Calculated properties

r2SCAN on HSE06 geometries predicts that magnesium substituting for silicon adjacent to boron substituting for silicon in quartz (SiO2) (P3221) (-2 charge state, S = 1/2, symmetry close to C1) has a net spin on all the B atoms of -0.01 electrons, a net spin on all the Mg atoms of 0.00 electrons, a net spin on all the O atoms of 1.02 electrons and a net spin on all the Si atoms of 0.00 electrons.

r2SCAN on HSE06 geometries predicts that carbon substituting for silicon adjacent to boron substituting for silicon in beta-Si3N4 (P63/m) (0 charge state, S = 1/2, symmetry close to C1) has a net spin on all the B atoms of 0.00 electrons, a net spin on all the C atoms of 0.00 electrons, a net spin on all the N atoms of 0.99 electrons and a net spin on all the Si atoms of 0.01 electrons.

r2SCAN on HSE06 geometries gives carbon substituting for boron in h-BN (P63/mmc) (q = 0, S = 1/2, nearly C_3v, lattice parameters fixed at experimental values) a net spin on all the B atoms of 0.30 electrons, a net spin on all the C atoms of 0.57 electrons and a net spin on all the N atoms of 0.13 electrons.

hybrid DFT (HSE06) gives boron substituting for silicon in 4H-SiC (4H, charge state 0, S = 1/2, hexagonal Si site, approximately Cs symmetry) a net spin on all the B atoms of 0.03 electrons, a net spin on all the C atoms of 0.92 electrons and a net spin on all the Si atoms of 0.06 electrons.

PBEsol on HSE06 geometries gives an interstitial cobalt atom adjacent to boron on a lattice site in Si-I (q = 0, S = 1, approx. C3v) a net spin on all the B atoms of 0.09 electrons, a net spin on all the Co atoms of 1.29 electrons and a net spin on all the Si atoms of 0.62 electrons.